DFT results

SiBr₃Cl* → SiBr₂Cl* + Br* on the Si-terminated C54-TiSi₂(111) surface by RPBE//rev-vdW-DF2 (remark: not checked against measurements) → ΔE_rxn (species adsorbed separately) -0.56 eV
amorphous WO₃ with an OH density of 4.1 nm⁻², as a model of native W oxide, reaction OH* + BuPO3H2 → O2P(OH)Bu* + H2O (BuPO3H2 = butylphosphonic acid), 1.46 nm² cell by rev-vdW-DF2//r2SCAN+rVV10 (remark: not checked against measurements; one patch of a glass that a learned potential made) → energy of the separated products relative to the separated reactants -1.09 eV
low-density non-crystalline InGaZnO₄ (mass density 5.53 g/cm³), O atom (bonded to 1 In, 1 Ga and 2 Zn; 3.14 Å from the defect) at an O vacancy holding two H (charge +2; as one H on metal and a hydroxyl; the missing O was bonded to 4 In; nearest metals In at 2.3 Å, In at 2.3 Å, In at 2.3 Å, In at 2.6 Å and Ga at 3.6 Å) by r²SCAN (remark: such values missed their lab check; a learned potential made the glass) → C_Q(¹⁷O) -3.22 MHz, EFG asymmetry parameter η 0.82
α-quartz SiO₂, As_O center, charge -1 by r²SCAN → Si Bader charge (mean of 2 atoms, 2.2 Å from defect centre) 2.83 e, O Bader charge (mean of 2 atoms, 3.0 Å from defect centre) -1.63 e, Bader charge on a single Si atom at 3.0 Å from the defect centre 3.22 e, O Bader charge (mean of 4 atoms, 3.1 Å from defect centre) -1.63 e, Bader charge on a single O atom at 3.2 Å from the defect centre -1.63 e, O Bader charge (mean of 2 atoms, 3.3 Å from defect centre) -1.62 e